First-principles data

compound	case	functional	remark	k_t^2 [%]
wurtzite-type AlN with scandium substituted on 29.2% of the cation sites	stress-free, Al34Sc14N48 SQS supercell, one configuration	GGA-PBEsol	the same calculation in r2SCAN+rVV10 missed its lab check	19.7
wurtzite-type Ga0.75Sc0.25N with lutetium substituted on 4.17% of the cation sites	stress-free, Ga34Sc12Lu2N48 SQS supercell, one configuration	LDA	not checked against measurements	9.4
hexagonal wurtzite Ga0.75Sc0.25N with compensating cation and N vacancies at sublattice site fractions of 2.08% and 2.08% respectively	stress-free, Ga35Sc12N47 SQS supercell, one configuration	HSE06	not checked against measurements	6.1
hexagonal wurtzite AlN containing boron on 8.33% of cation sites, arranged as whole columns along [0001]	fully relaxed Al44B4N48 supercell	GGA-PBEsol	the same calculation in r2SCAN+rVV10 missed its lab check	7.3
w-ZnO with 4.17% Ti and 4.17% compensating vacancies on the cation sublattice	stress-free, Zn44Ti2O48 SQS supercell, one configuration	r2SCAN+rVV10	not checked against measurements	10.8
wurtzite-type AlN with antimony substituted on 8.33% of the cation sites	stress-free, Al44Sb4N48 SQS supercell, one configuration	HSE06	the same calculation in r2SCAN+rVV10 missed its lab check	1.9
wurtzite-type AlN with gadolinium substituted on 16.7% of the cation sites	(0001)-oriented film at -3% biaxial strain, single Al40Gd8N48 special quasirandom structure	r2SCAN+rVV10	this method missed its lab check	2.8
wurtzite GaN with Zn on 4.17% of the cation sites and Zr on 4.17% of the cation sites	stress-free, one quasi-random Ga44Zn2Zr2N48 cell	GGA-PBEsol	not checked against measurements	2.0
wurtzite-type GaN with gadolinium substituted on 8.33% of the cation sites	(0001)-oriented film at 0% biaxial strain, single Ga44Gd4N48 special quasirandom structure	GGA-PBEsol	not checked against measurements	3.0
wurtzite ZnO with Li on 25% of the cation sites and B on 25% of the cation sites	stress-free, one quasi-random Zn24Li12B12O48 cell	r²SCAN	not checked against measurements	7.0
wurtzite-type GaN with yttrium substituted on 25% of the cation sites	stress-free, Ga36Y12N48 SQS supercell, one configuration	HSE06	not checked against measurements	8.3
wurtzite AlN with In on 8.33% of the cation sites, with the dopants confined to every second basal plane	stress-free, Al44In4N48 cell	r2SCAN+rVV10	this method missed its lab check	6.1
wurtzite-type ZnO with beryllium substituted on 25% of the cation sites	(0001)-oriented film at -1% biaxial strain, single Zn36Be12O48 special quasirandom structure	GGA-PBEsol	not checked against measurements	3.1
magnesium- and silicon-codoped wurtzite GaN, with 16.7% and 16.7% of cation sites occupied, respectively	stress-free, Ga32Mg8Si8N48 SQS supercell, one configuration	r2SCAN+rVV10	not checked against measurements	2.5
wurtzite Al0.83Sc0.17N with O on 6.25% of the anion sites and compensating vacancies on 2.08% of the cation sites	stress-free, one quasi-random Al39Sc8N45O3 cell	HSE06	the same calculation in r2SCAN+rVV10 missed its lab check	15.5
wurtzite Al0.75Sc0.25N with O on 6.25% of the anion sites and compensating vacancies on 2.08% of the cation sites	(0001) film at 0% biaxial strain, one quasi-random Al35Sc12N45O3 cell	LDA	the same calculation in r2SCAN+rVV10 missed its lab check	16.9
wurtzite Al0.75Sc0.25N with Ga on 16.7% of the cation sites	(0001) film at +1% biaxial strain, one quasi-random Al28Sc12Ga8N48 cell	GGA-PBEsol	the same calculation in r2SCAN+rVV10 missed its lab check	18.5
wurtzite-type Al0.67Sc0.33N with gallium substituted on 16.7% of the cation sites	(0001)-oriented film at +3% biaxial strain, single Al24Sc16Ga8N48 special quasirandom structure	r²SCAN	the same calculation in r2SCAN+rVV10 missed its lab check	32.3
beryllium- and germanium-codoped wurtzite AlN, with 12.5% and 12.5% of cation sites occupied, respectively	stress-free, Al36Be6Ge6N48 SQS supercell, one configuration	r²SCAN	the same calculation in r2SCAN+rVV10 missed its lab check	4.2
zinc- and hafnium-codoped wurtzite AlN, with 8.33% and 8.33% of cation sites occupied, respectively	(0001)-oriented film at -3% biaxial strain, single Al40Zn4Hf4N48 special quasirandom structure	r2SCAN+rVV10	this method missed its lab check	3.9
wurtzite-type AlN with gadolinium substituted on 8.33% of the cation sites	(0001)-oriented film at -1% biaxial strain, single Al44Gd4N48 special quasirandom structure	r2SCAN+rVV10	this method missed its lab check	5.9
wurtzite ZnO with Na on 4.17% of the cation sites and Y on 4.17% of the cation sites	stress-free, one quasi-random Zn44Na2Y2O48 cell	LDA	not checked against measurements	11.4
AlN (wurtzite), La content 16.7% of all cation sites, adjacent basal planes filled in turn by La	fully relaxed Al40La8N48 supercell	r²SCAN	the same calculation in r2SCAN+rVV10 missed its lab check	4.5
wurtzite Al0.75Sc0.25N with La on 8.33% of the cation sites	(0001) film at +3% biaxial strain, one quasi-random Al32Sc12La4N48 cell	GGA-PBEsol	the same calculation in r2SCAN+rVV10 missed its lab check	31.3
Li-doped wurtzite Zn0.67Mg0.33O with 8.33% cation substitution and compensating O vacancies on 4.17% of O sites	stress-free, Zn28Mg16Li4O46 SQS supercell, one configuration	GGA-PBEsol	not checked against measurements	13.3
wurtzite-type Al0.83Sc0.17N with gallium substituted on 8.33% of the cation sites	stress-free, Al36Sc8Ga4N48 SQS supercell, one configuration	GGA-PBEsol	the same calculation in r2SCAN+rVV10 missed its lab check	11.9
Si,C-codoped wurtzite AlN with 8.33% of the cation sites occupied by Si and 8.33% of the anion sites by C	stress-free, Al44Si4C4N44 SQS supercell, one configuration	r²SCAN	the same calculation in r2SCAN+rVV10 missed its lab check	6.3
w-ZnO with 4.17% In and 2.08% compensating vacancies on the cation sublattice	stress-free, Zn45In2O48 SQS supercell, one configuration	r2SCAN+rVV10	not checked against measurements	17.6
zinc- and tin-codoped wurtzite AlN, with 4.17% and 4.17% of cation sites occupied, respectively	stress-free, Al44Zn2Sn2N48 SQS supercell, one configuration	r²SCAN	the same calculation in r2SCAN+rVV10 missed its lab check	6.2
wurtzite-type GaN with lutetium substituted on 41.7% of the cation sites	stress-free, Ga28Lu20N48 SQS supercell, one configuration	HSE06	not checked against measurements	13.0
calcium- and zirconium-codoped wurtzite AlN, with 8.33% and 8.33% of cation sites occupied, respectively	(0001)-oriented film at -3% biaxial strain, single Al40Ca4Zr4N48 special quasirandom structure	LDA	the same calculation in r2SCAN+rVV10 missed its lab check	4.0
wurtzite AlN with Be on 16.7% of the cation sites and Ti on 16.7% of the cation sites	stress-free, one quasi-random Al32Be8Ti8N48 cell	GGA-PBEsol	the same calculation in r2SCAN+rVV10 missed its lab check	16.5